First-principles data

Q: What does DFT-PBEsol give for cubic Cu1 Rh1 Sn1 Ti1 in F-43m (remark: doubtful: the gap is so narrow that the bands may be crossed or inverted)?
A: The calculated E_g is 0.02 eV.

Task: estimate the DFT-HSE06 result for orthorhombic Cu2 S2 Si1 Te1 in Imm2 (8 GPa).
Answer: calculated E_g 1.59 eV

Task: estimate the PBEsol+DMFT result for cubic Bi1 K2 O6 Ru1 in Fm-3m.
Answer: calculated E_g 0.00 eV

Q: What does rSCAN give for orthorhombic Au2 Ba1 Sn1 Te4 in I222?
A: The calculated E_g is 0.33 eV.

Q: What does DFT-HSE06 give for rhombohedral Cu5 Ge1 in R32?
A: The calculated E_g is 0.00 eV.

Q: What does DFT-PBEsol give for monoclinic BaSO3 (barium sulfite) in P21/m?
A: The calculated E_g is 4.25 eV.

Q: What does DFT (LDA) give for trigonal Hf3 S3 Se1 Te2 in P31m (remark: doubtful: the gap is so narrow that the bands may be crossed or inverted)?
A: The calculated E_g is 0.09 eV.

Task: estimate the PBEsol+D3 result for orthorhombic Al3 In1 Sb4 in Pmm2.
Answer: calculated E_g 1.01 eV